Calculated properties

Formula & System & Functional & Remark & O-Hf distance at the transition state (a bond that the reaction forms) [Å] & H-F distance at the transition state (a bond that the reaction forms) [Å] & H-O distance at the transition state (a bond that the reaction breaks) [Å] & F-Hf distance at the transition state (a bond that the reaction breaks) [Å] & Lower bound on the transition state's imaginary frequency [cm-1] \\
\hline
amorphous HfO$_2$ with 6.7 F/nm² & ligand transfer F* + Hhfac → hfac* + HF, which hands hfac to a top Hf atom (originally bonded to 5 F and 1 O), in-plane supercell area: 1.19 nm2 & r2SCAN+rVV10 & one patch of a glass that a learned potential made; the surface is metastable, as it has a lower form & 2.20 & 0.99 & 1.44 & 2.22 & 65 \\